First-principles data

Formula, Symmetry, Method, Result
SnBi3Ag3S8, R-3m, DFT-r2SCAN, hole mass (in the ab plane) 0.32 m_e; hole mass (along c) 0.55 m_e
IrFe2Br8, Cm, r²SCAN+U+rVV10, hole mass (along b) 2.4 m_e; hole mass (along c) 4.3 m_e
VY2O5, C2/c, r²SCAN+U, hole mass (along b) 6.6 m_e; hole mass (at 13° from the normal to the bc plane) 8.8 m_e; hole mass (at 13° from c) 43 m_e
Bi4Mg5Ca, P-3m1, r²SCAN+rVV10, hole mass (in the ab plane) 0.89 m_e; hole mass (along c) 0.097 m_e